Calculations on the complex formed by substitutional Ca on the Ga site and a vacancy on the O sublattice in monoclinic gallium(III) oxide (charge -1, on the O site with 3 Ga at 1.84 to 1.94 Å and the Ga site with 6 O at 1.94 to 2.07 Å, atom: Ca with 5 O at 2.20 to 2.29 Å, part of the defect) with PBEsol ΔSCF on r2SCAN geometries (remark: such values missed their lab check, which had only other elements) yield a Ca 2p BE shift referenced to the calcium-on-gallium defect with charge -1 of 0.55 eV.